At the DFT-HSE06 level, CdZn₃SeTeS₂ in Pmm2 shows an energy of formation of -0.79 eV per atom.

At the DFT-r2SCAN level, Zn₃CdAs₈ in P3̄m1 shows an energy of formation of 0.11 eV per atom.